Calculated properties

The (0001) face of In2 Rh3 S2 (R-3m, No. 166) (outermost layer In, subsurface S and, on the other side, outermost layer S, subsurface Rh<sub>3</sub>In) was studied in r2SCAN, where its average surface energy equals 0.78 J/m2 and its average isotropic surface stress (positive = tensile) equals 0.9 N/m.
H migration by the interstitial mechanism in CaF2 (fluorite-type, charge +1) was studied in RPA+ on r2SCAN's orbitals (remark: this method missed its lab check), where its barrier to long-range migration in 3D equals 0.44 eV.
Ba1 Fe1 Si1 (Cmcm, No. 63) was studied in r2SCAN+rVV10, where its monolayer thickness excluding van der Waals radii equals 5.43 Å, its interlayer d-spacing of the bulk equals 9.85 Å and its shortest distance between atoms in adjacent layers equals 4.76 Å.
Within r2SCAN, the (0001) face of As1 Ca1 Cu1 (P6<sub>3</sub>/mmc, No. 194) (outermost layer half a plane of Ca, subsurface CuAs, from the bulk band edges) (remark: The ionisation energy lies outside the usual range, so it may be wrong) is found to have an ionization potential (IP) of 1.49 eV.